First-principles data

crystal & symmetry & case & theory & workfunction [eV] \\
\hline
MgIn$_2$ & C2/c & (0 0 1) face, 20.6 Å film & r2SCAN+D3(BJ) & 3.9 \\